Cu2O(100) slab with 5.6 bridge-bonded OH per nm² (native Cu oxide model), reaction C2H5O* + H2O → EtOH + OH* at a full inhibitor layer of ethanol (bound by EtOH + OH* → C2H5O* + H2O; 5.6 per nm²), 1.43 nm² cell by r²SCAN+rVV10 -> length of the new O-Cu bond in the product 1.85 Å